Computed values

crystal, system, functional, remark, result
sinoite (Si2ON2), Hf_Si center, r2SCAN with HSE06 band edges + a polaron self-interaction correction, "spin-orbit coupling matters here, and is left out; less sure for a partly filled d or f shell; the host's gap may be too narrow", transition level above valence band (+1/0) 0.49 eV; transition level below conduction band (+1/0) 6.12 eV
SiCl4 on the bare (11-20) face of 4H-SiC, "coverage 0.93 per nm², reacted: split into SiCl3 (on C and Si) and Cl (on Si), 1 Si-Cl bond opened", r2SCAN+rVV10, this method missed its lab check; other products may be lower, reactive adsorption energy from the gas (negative if exothermic) -3.18 eV
"substrate-free HfO2 film with a thickness of 5 cation layers, cut parallel to the (111) plane of the polar Pca21 crystal", "polar axis c, with 1 × (O replaced by 2 Cl) on each face per 45 Å² cell", r2SCAN+rVV10, not checked against measurements; the k-mesh can miss a band edge, ionisation energy (polarization's positive face) 5.93 eV; ionisation energy (polarization's negative face) 7.98 eV; electron affinity (polarization's positive face) 3.00 eV; electron affinity (polarization's negative face) 5.05 eV; computed band gap (counting any surface states) 2.93 eV
pseudomorphic Ti on Mo(100), -, rev-vdW-DF2, the same calculation in r2SCAN+rVV10 missed its lab check on wetting, "energy per atom to add monolayer 1 from the unstrained bulk metal (negative if it wets) -1.21 eV; energy per atom to add monolayer 2 from the unstrained bulk metal -0.03 eV; energy per atom to add monolayer 3 from the unstrained bulk metal 0.13 eV; change in surface energy from the first monolayer, against the bulk metal -1.95 J/m²; binding energy per atom of the first monolayer against free atoms (positive if bound) 6.59 eV; energy per atom to bury the first monolayer under the substrate's top layer 0.97 eV"